Simulation summary

PBEsol on HSE06 geometries gives substitutional Sr on the Ga site in wurtzite gallium mononitride (charge 0, spin 1/2, about Cs symmetry, nucleus: Ga with 4 N at 1.92 to 1.96 Å, 1.96 Å from the atom with the most spin, mean of 2 alike) a nuclear quadrupole coupling constant (NQCC) of gallium-69 of 15.7 MHz and an integrated spin magnetization in the atom's Voronoi volume of -0.003 electrons.